First-principles data

alpha-gadolinium sesquisulfide, (001) surface, 7.5 Å film | HSE06 | CBM depth below vacuum: 5.0 eV
strontium trisulfide (space group Aea2), (100) surface, 6.7 Å film | PBEsol | CBM depth below vacuum: 3.7 eV
gamma-MnO2 (space group C2/m), (001) surface, 19.6 Å film | MS0 (remark: not the ground state) | CBM depth below vacuum: 6.3 eV [measured: MnO2 (β, P42/mnm): electron affinity = 5.29 eV (pyrolytic, high vacuum after heat treatment)]
Zn2Hg2S3Se (space group Cm), (010) surface, 6.0 Å film | WC | CBM depth below vacuum: 3.7 eV
HfGeSe (space group P4/nmm), (100) surface, 11.1 Å film | r²SCAN+D3(BJ)-ATM | CBM depth below vacuum: 4.4 eV
CsYMnBr6 (space group P312), (11-20) surface, 10.5 Å film | PBEsol | CBM depth below vacuum: 3.6 eV
InCd2CuS4 (space group I-42m), (100) surface, 8.5 Å film | PBEsol | CBM depth below vacuum: 4.0 eV
Sn3S3Se2Te (space group Cm), two-dimensional (2D) nanosheet, 2 layers | r²SCAN+rVV10 (remark: doubtful: the smearing may have much effect on the result) | CBM depth below vacuum: 5.7 eV
Ti2ZrSe6 (space group C2/m), two-dimensional (2D) nanosheet, 1 layer | r²SCAN+D3(BJ) | CBM depth below vacuum: 5.4 eV
Bi2TbLi3 (space group P-3m1), (10-10) surface, 8.0 Å film | r2SCAN | CBM depth below vacuum: 3.4 eV
GaInAg2Se2Te2 (space group C2), (100) surface, 9.3 Å film | r²SCAN+D4 (remark: doubtful: the cells may differ in a second way, such as a distortion that only some of them made, so their differences needn't come from the stated change) | CBM depth below vacuum: 3.8 eV
LaRb3Cl6 (space group C2/m), (010) surface, 12.0 Å film | HSE06 | CBM depth below vacuum: 2.1 eV
AgInSe2 (space group Pna21), (010) surface, 17.1 Å film | PBEsol | CBM depth below vacuum: 4.8 eV
niobium oxide dibromide (space group P-1), two-dimensional (2D) nanosheet, 2 layers | LDA | CBM depth below vacuum: 5.1 eV
ScAgP2Se6 (space group P-31c), sheet, 4 layers | HSE06+D3 (remark: doubtful: the cell may not be fully relaxed) | CBM depth below vacuum: 3.7 eV
SnNa4Se4 (space group P-421c), (101) surface, 10.8 Å film | vdW-DF3-opt1 | CBM depth below vacuum: 3.2 eV
Mg4MnSTe4 (space group I-4), (100) surface, 14.7 Å film | PBEsol | CBM depth below vacuum: 4.2 eV
Sn2Te3 (space group Pnma), two-dimensional (2D) nanosheet, 1 layer | r²SCAN+rVV10 | CBM depth below vacuum: 5.0 eV
SnIn2O5 (space group Cmcm), (001) surface, 15.7 Å film | r²SCAN+rVV10 | CBM depth below vacuum: 5.2 eV
MnCa2I6, neutral antisite Mn on the Ca sublattice (Mn_Ca) in a sheet, 36-atom cell | HISS | CBM depth below vacuum: 2.7 eV
AlHg2AgSe4 (space group I-42m), (100) surface, 12.0 Å film | r2SCAN | CBM depth below vacuum: 4.9 eV
rutile HfO2 (space group P42/mnm), (001) surface, 9.6 Å film | LDA | CBM depth below vacuum: 2.4 eV [measured: HfO2 (phase not stated): electron affinity = 2.7 eV]
Si2Se, two-dimensional (2D) nanosheet | HISS | CBM depth below vacuum: 4.5 eV
Ga2In2AsSb3 (space group P3m1), (11-20) surface, 8.8 Å film | PBEsol | CBM depth below vacuum: 3.9 eV